First-principles data

| Formula | System | Theory | Remark | Initial-state O 1s binding-energy shift (relative to its element's mean in the defect-free film) [eV] | Initial-state O 1s binding-energy shift (relative to the same atom without the defect) [eV] |
|---|---|---|---|---|---|
| InGaZnO₄ in a low-density amorphous state at 5.24 g/cm³ | O atom (bonded to 2 In and 1 Ga; 3.14 Å from the defect) at interstitial H (charge -1; as a hydroxyl; nearest metals Zn at 2.4 Å, In at 2.6 Å, In at 3.0 Å, Ga at 3.2 Å and Ga at 3.2 Å) | r2SCAN | not checked against measurements; a learned potential made the glass; metals trap two of the electrons, and in HSE06 such forms are almost never as stable as charge +1; includes a lasting rearrangement of the glass; without the cell's charged background, about 0.2 eV higher per unit of positive charge; with the core hole its sign may differ | 0.42 | -0.15 |